crystal	symmetry	system	functional	remark	result	experimental value
V5RuGa2	P-4m2	neutral Ga-on-V antisite (site 1 of 2), 32-atom cell	r²SCAN	-	density of states within about 0.4 eV of the Fermi level 0.803 states/eV per atom	-
Th2PAsO	P2/m	-	SevenNet-l3i5 (machine-learned potential)	-	elastic Debye temperature 218.2 K	-
MgHg2Te3	Cm	Se substituting for Te (next to 2 Hg and 2 Mg), 1 in 18	r²SCAN	-	substitution energy -0.39 eV	-
CGa₂Ru₂Y	P4/mmm	Y_Ru⁰ center, 24-atom supercell	r²SCAN	-	largest shift of a host atom 0.157 Å	-
CoRhAs2	P21/m	(010) surface, 5.3 Å film	WC	doubtful	density of states within about 0.2 eV of the Fermi level 0.692 states/eV per atom	-
SnTi₂	P6₃/mmc	Zn_Sn center, 1-in-12 replacement	r2SCAN+rVV10	doubtful	substitution energy 0.77 eV	-
Co₂GeMn₂SnTi₂	P-4m2	-	r²SCAN	-	theoretical band gap 0.23 eV	-
As₃Ga₄In₄Sb₅	Pmm2	Asᵢ⁰ center, relative to the pure elements, supercell of 32 atoms	r2SCAN+D3(BJ)	-	formation energy 2.33 eV	-
monoclinic ferric arsenate (001) surface	P2₁/c	film thickness 11.0 Å	vdW-DF	not the ground state	ionization potential 6.20 eV	-
HfRu₂Si₂	I4/mmm	-	HSE12s	-	density of states within about 0.4 eV of the Fermi level 0.261 states/eV per atom	-
Mg₃MoN₄ (100) surface	C2/m	film thickness 9.0 Å	r2SCAN+D3(BJ)	-	ionization potential 5.01 eV	-
Cd2Zn2Se3Te	R3m	Cu substituting for Cd (site 1 of 2), 1 in 8	HSE	-	theoretical widest gap near the Fermi level 1.286 eV; theoretical gap between filled and empty levels 0.000 eV	-
PdSiZr	Pnma	Cu_Pd center, x_Cu = 12.5%	BEEF-vdW	-	theoretical gap between filled and empty levels 0.000 eV	-
Al₂LaNiRh (100) surface	P4/nmm	film thickness 4.3 Å	HSEsol	-	theoretical band gap 0.00 eV	-
SiC	P42/mnm	-	HSE12	-	theoretical band gap 3.26 eV	SiC (hexagonal, P63mc): band gap 2.86 eV (single crystal)
SbScSe₂Te	-	v_Se⁰ center (next to 2 Sb and 1 Sc) in a sheet, relative to the pure elements, supercell of 30 atoms	r2SCAN+rVV10	doubtful: it includes the strain energy of another functional's geometry	formation energy 2.38 eV	-